Simulation summary

ordered Ta₀.₅Nb₂.₅Sb (P4̄m2)
functional: DFT-r2SCAN
density of states at the Fermi energy: 0.32 per eV per atom

Y3AlTe (C2/m)
functional: r2SCAN+rVV10
density of states at the Fermi energy: 0.47 per eV per atom

Mg2AuGa (Fm-3m)
functional: DFT-r2SCAN
density of states at the Fermi energy: 0.31 per eV per atom

InMo₃Se₃ (P6₃/m)
functional: r2SCAN+rVV10
density of states at the Fermi energy: 0.015 per eV per atom

Zr₃ZnAl₃Ge₂ (P6̄2m)
functional: DFT-r2SCAN
density of states at the Fermi energy: 0.56 per eV per atom

Sc₂MgZr₅ (Amm2)
functional: DFT-r2SCAN
density of states at the Fermi energy: 1.22 per eV per atom

Mg₃Ag₅Sn (P6₃/mcm)
functional: DFT-r2SCAN
density of states at the Fermi energy: 0.24 per eV per atom

TaMn₃ (P3m1)
functional: DFT-r2SCAN
density of states at the Fermi energy: 0.62 per eV per atom